| Formula | Symmetry | Case | Theory | Remark | Result |
|---|---|---|---|---|---|
| cubic rubidium rhenium chloride (Rb₂ReCl₆) | Fm-3m | (111) face, 11.5 Å film | GGA-PBEsol | not the ground state | magnetization M 0.33 μB per atom |
| tetragonal calcium niobium nickel arsenide (Ca₂NbNi₃As₄) | P-4m2 | neutral As vacancy (V_{As}) (site 3 of 3), 30-atom cell | r²SCAN | - | average outward movement of the atoms coordinating the defect site -0.159 angstrom; largest atomic shift in the host crystal 0.411 angstrom |
| Sr2SnI6 | R-3m | Bi substituting for Sn, 1 in 4 | r2SCAN+D3(BJ) | - | energy of substitution 1.25 eV |
| GaNTi₂ MAX phase | - | - | PBEsol+DMFT | - | maximum dynamically screened moment of a d shell in the paramagnetic state 0.102 Bohr magnetons; largest unscreened (instantaneous) d-shell local moment 1.548 Bohr magnetons |
| Hg2Zn8S2Te7Se | C2 | - | r²SCAN | - | Se–neighbour distance averaged over the 4 closest atoms 2.585 angstrom; Te–neighbour distance averaged over the 4 closest atoms 2.666 angstrom |
| hexagonal ErH₃O₃ | P6₃/m | (0001) face, 5.2 Å film | GGA-PBEsol | not the ground state; doubtful: the gap is so narrow that the bands may be crossed or inverted | calculated E_gap 0.02 eV |
| orthorhombic BrI₂Li₃ | Imm2 | (010) face, 13.1 Å film | HSE12s | - | electron affinity (EA) 2.08 eV |
| cubic intermetallic PtAg₇ | Fm-3m | neutral N interstitial (Nᵢ), 32-atom cell | r²SCAN | - | largest atomic shift in the host crystal 0.168 angstrom |
| trigonal intermetallic FeIr₂ | P-3m1 | - | HSE | - | calculated E_gap 0.00 eV |
| Pt4Ag | C2/m | (001) surface, 12.0 Å film | DFT-LDA | - | N(E) within ~0.2 eV of EF 1.530 states/eV per atom |
| PbFe2P4O14 | P-1 | F substituting for O (site 1 of 7), 1 in 28 | r²SCAN | not the ground state | net spin magnetic moment per cell 19 Bohr magnetons; largest local spin magnetic moment μ_spin 4.114 Bohr magnetons |
| monoclinic CdO₄SiZn | Cm | Sb on the Zn site (Sb_{Zn}) (3-fold site), 1 in 4 | r²SCAN | - | lattice constant a 10.43 angstrom; lattice constant b 5.590 angstrom; c 6.564 angstrom; average distance from the dopant site to its 3 nearest neighbors 2.074 angstrom; volume change per atom 1.920 % |
| orthorhombic tantalum ruthenium phosphide (TaRuP) | Pnma | - | r²SCAN | - | N(E) within ~0.4 eV of EF 0.299 states/eV per atom |
| CaZn2AlSi | - | (100) film, about 12 Å thick ({100} on the underlying tetragonal axes), with Ba for the outermost Ca | HSEsol+SOC | - | calculated E_gap 0.00 eV |
| tetragonal cesium potassium sulfide (CsKS) | P4/nmm | - | HSEsol | - | calculated E_gap 3.15 eV |
| tetragonal AsBiIn₂ | I-42d | - | r2SCAN+D3(BJ) | doubtful: it includes the strain energy of another functional's geometry | E_form -0.19 eV per atom |